Crystal & Symmetry & Functional & Electronic band gap at the HSE06 level [eV] \\
\hline
Na$_3$Ni$_3$SnO$_8$ & #12 & DFT-HSE06 & 2.03 \\
NiMnAc$_2$O$_6$ & #148 & DFT-HSE06 & 2.40 \\
MnPt(CN)2 & C2/m & DFT-HSE06 & 0.00 \\
MnTiO$_3$-II & - & DFT-HSE06 & 3.15 \\
CrGe$_2$O$_6$ & #31 & DFT-HSE06 & 1.22 \\
RbAgF5 & P21 & DFT-HSE06 & 2.44 \\
Ca$_2$RuO$_3$Cl & #26 & DFT-HSE06 & 1.21 \\
Bi$_4$O$_5$Se & #2 & DFT-HSE06 & 1.40 \\